Simulation summary

optB86b-vdW run on trigonal C1 Hf5 N5 Nb1 (space group P3m1), under 4 GPa pressure finished: N(E) within ~0.4 eV of EF = 0.299 states/eV per atom
DFT-PBE run on rock-salt MgSe (space group Fm-3m) finished: energy difference ΔE with respect to the zincblende phase = -19.74 meV atom⁻¹
DFT (LDA) run on In2GaAlO6 (space group Cm), +2% biaxial strain in the (001) plane finished: calculated smallest direct gap = 1.946 eV
MACE-MPA-0 (machine-learned potential) run on cubic Ni3 Pt1 (space group Pm-3m), constrained to the Ni3Fe lattice finished: G_VRH = 137.6 GPa, VRH Young's modulus = 366.8 GPa, second-order elastic constant C11 = 483.7 GPa, second-order elastic constant C12 = 307.5 GPa, second-order elastic constant C44 = 185.5 GPa, Hill-averaged Poisson ratio = 0.333
PET-OMAD-S (machine-learned potential) run on rhombohedral As1 Br1 Na1 Y1 (space group R3m), under 4 GPa pressure (remark: without LO-TO splitting) finished: ω_max(Γ) = 221 cm⁻¹
DFT-PBE run on orthorhombic Co1 Cs2 P2 (space group Cmcm) finished: maximum site-projected spin moment = 1.030 μB
PBE+D3(BJ) run on hexagonal tungsten disulfide (space group P63/mmc) finished: calculated smallest direct gap = 1.831 eV [measured: smallest direct gap = 2.0 eV (300 K, A exciton transition energy, exciton binding not added)]
DFT-PBE run on monoclinic As2 B5 In1 N4 (space group Cm) (remark: doubtful: the cell's symmetry or starting geometry may have kept it from a lower structure) finished: N(E) within ~0.4 eV of EF = 0.088 states/eV per atom